When Ba1 O9 V4 in P4/n, No. 85 is calculated with r2SCAN+U, the energy of formation is -2.65 eV/atom.
When HgI2 in Cmce is calculated with HSE06+D3 (remark: with spin-orbit coupling), the energy above competing phases is 37 meV/atom.
We ran PBEsol on B6 Sc2 Zn1 in P6/mmm, No. 191 and found that its density is 4.29 g/cm³, its energy above competing phases is 92 meV/atom and its states at Fermi level is 0.24 per eV per atom.
When LiV3B8 in P6/mmm (spin-orbit: if heavy) is calculated with isotropic Eliashberg theory in r2SCAN, the superconducting temperature by isotropic Eliashberg theory is 0.0 K.
When 1T-RhTe2 in P-3m1, No. 164 is calculated with r2SCAN, the width of the hyperbolic range of photon energy is 0.00 eV, the chroma C* is 2, the lightness L* is 81, the redness a* is -2, the yellowness b* is 0.0 and the least plasma energy over polarisations is 4.58 eV.
We ran HSE06 on S8 Sr1 Ti1 Tl5 V1 in P21212, No. 18 and found that its theoretical band gap is 2.51 eV.
We ran r2SCAN on Ge9 N10 O3 in P63, No. 173 and found that its shear modulus is 68 GPa and its Young's modulus is 169 GPa.
When Mn2 Pa1 in P63/mmc, No. 194 is calculated with r2SCAN, from the optical spectrum, the plasma energy of the free electrons is 2.86 eV.